Q: What does PBEsol on HSE06 geometries give for a C dopant on an O site in alpha-Al2O3 in R-3c (charge 0, spin 1, about C2 symmetry, nucleus: Al with 5 O at 1.83 to 2.06 Å and 1 C at 2.09 Å, 2.09 Å from the atom with the most spin, mean of 2 alike) (remark: the sign means little, as η is near 1)?
A: The ²⁷Al CQ is -4.16 MHz.

Q: What does PBEsol on HSE06 geometries give for a Ge dopant on an Al site in AlN (charge 0, spin 1/2, about Cs symmetry, nucleus: Al with 4 N at 1.89 to 1.90 Å, 5.2 Å from the atom with the most spin) (remark: this charge is never the stable one)?
A: The ²⁷Al CQ is 1.67 MHz and the Voronoi atomic spin population ρ is 0.003 electrons.